Calculated properties

Fe3O2(BO3) (P2/m) by r2SCAN+U -> modulus of rigidity (G) 62 GPa, E 167 GPa
Be8SiC5 (P-4m2) by r2SCAN meta-GGA -> modulus of rigidity (G) 235 GPa, E 513 GPa
MgNi2O4 (I41/amd) by r2SCAN+U -> modulus of rigidity (G) 64.4 GPa, E 171 GPa
Ni2Pd3 (R-3m) by DFT (PBEsol) -> modulus of rigidity (G) 82 GPa, E 217 GPa